When the neutral Hf vacancy (6-fold site) in intermetallic Hf2Pd (Fd-3m) (supercell of 24 atoms) is calculated with DFT (r2SCAN), the average DOS within approximately ±0.4 eV of the Fermi level is 1.019 states/eV per atom. When CuInSeS (Cc) is calculated with DFT (r2SCAN), the density ρ is 5.264 g/cm3, the mean distance to the closest neighbouring atom is 2.380 angstrom, the a-axis lattice constant is 8.005 angstrom, the unit-cell parameter b is 8.008 angstrom, the c-axis lattice parameter is 6.960 angstrom and the cell angle beta (conventional cell) is 125.1 deg.